- a-HfO2:OH (6.7 per nm²) with Mo(cht)(CO)2* from the Mo(cht)(CO)3 → Mo(cht)(CO)2* + CO step, reaction Mo(cht)(CO)2* + H2 → MoH(cht)(CO)2* + H* (with that H on an atom that held the fragment, with further changes of bonds), simulation cell cross-section 1.19 nm²: optB88-vdW//r2SCAN+rVV10 (remark: not checked against measurements; one patch of a glass that a learned potential made; other bonds change too; the precursor's own reaction is doubtful; the reference surface relaxed to a lower form; the surface rearranged as it relaxed) reaction energy (from the separated reactants to the adsorbed products) 0.41 eV
- bare cobalt(0001), reaction [C5H14NSi]* + CoCp(CO)2 → C5H5* + [C5H14NSi]Co(CO)2* (CoCp(CO)2 = dicarbonyl(cyclopentadienyl)cobalt) at a full inhibitor layer of (dimethylamino)trimethylsilane (bound by SiMe3(NMe2) → SiC5H14N* + ½ H2; 2.0 per nm²), simulation cell cross-section 1.47 nm²: r2SCAN+rVV10 (remark: not checked against measurements) reaction energy (from the separated reactants to the adsorbed products) -1.06 eV
- amorphous Al2O3 with 7.2 OH per nm², carrying the product of O-H* + MoCp2H2 → O-MoH2(C5H5)* + CpH, reaction MoH2(C5H5)* + H2 → MoH3* + CpH, simulation cell cross-section 1.11 nm²: HSE06-D3(BJ)//r2SCAN+rVV10 (remark: not checked against measurements; one patch of a glass that a learned potential made; the slab has a lower form) reaction energy (from the separated reactants to the adsorbed products) 0.53 eV, reaction energy (from the separated reactants to the separated products) 2.98 eV, reaction energy (from the separated reactants to the separated products, with the surface annealed) 2.58 eV, desorption energy of the gaseous product 2.45 eV
- bare tungsten(110), reaction [C4H9S]* + MoCl5 → Cl* + [C4H9S]MoCl4 at a full inhibitor layer of butanethiol (bound by BuSH → C4H9S* + ½ H2; 6.1 per nm²), simulation cell cross-section 1.48 nm²: r2SCAN+rVV10 (remark: not checked against measurements; other bonds change too) reaction energy (from the separated reactants to the adsorbed products) -0.21 eV